* RuB₂ (ruthenium boride) [Pmmn], (100)-oriented surface, film thickness 7.1 Å: optB88-vdW work function 5.1 eV
* PtNiSi2 [Pmc21], (110) surface, 8.8 Å film: DFT-PBEsol work function 4.8 eV
* TiS₂ (titanium sulfide) [P3̄m1], two-dimensional (2D) nanosheet, 1 layer thick: PBE+D3(BJ) (remark: doubtful) work function 5.7 eV
* ordered Ta₀.₅Nb₀.₅N [P6̄m2], (112̄0)-oriented surface, film thickness 4.4 Å: DFT-PBEsol work function 4.1 eV
* ordered TiSi₀.₅Ge₀.₅ [P6̄m2], (112̄0)-oriented surface, film thickness 3.5 Å: DFT (LDA) work function 4.4 eV
* TiNiSi₂ (titanium nickel silicide) [Pmn2₁], (100)-oriented surface, film thickness 7.6 Å: DFT-PBE work function 4.3 eV
* ordered PtGe₀.₅Si₀.₅ [Pmma], (100)-oriented surface, film thickness 9.8 Å: DFT-PBEsol work function 4.9 eV
* intermetallic Mo₂Fe, (001)-oriented slab, roughly 13 Å in thickness, corresponding to a {110} face of the cubic parent: optB86b-vdW work function 5.1 eV
* WMoC (tungsten molybdenum carbide) [P3m1], (112̄0)-oriented surface, film thickness 6.1 Å: vdW-DF work function 4.0 eV
* GeSb₂Te₄ [R3̄m], (101̄1)-oriented surface, film thickness 7.3 Å: DFT (LDA) work function 4.8 eV
* AuSb2 [Pa-3], (001) surface, 6.8 Å film: DFT (r2SCAN) work function 4.7 eV
* intermetallic PdPb₂ [I4/mcm], (101)-oriented surface, film thickness 6.8 Å: DFT-PBE work function 3.8 eV
* 2H-NbS2 [P63/mmc], sheet, 4 layers: PBE+D2 work function 6.1 eV
* Zr₄C₃N [R3̄m], (112̄0)-oriented surface, film thickness 5.0 Å: DFT (r2SCAN) work function 3.3 eV
* ordered MoGe₀.₅Si₁.₅ [Amm2], (010)-oriented surface, film thickness 6.8 Å: DFT-PBEsol work function 4.3 eV
* ZrBrCl [P4/nmm], (100) surface, 7.0 Å film: DFT-PBE work function 3.3 eV